Computed values

DFT-r2SCAN predicts that VZn₃ [#63] has a net spin moment of 0.29 μB per atom.

DFT-PBEsol predicts that MoAlO₄ [#65] (on the lattice of MoInO4) has a net spin moment of 0.17 μB per atom.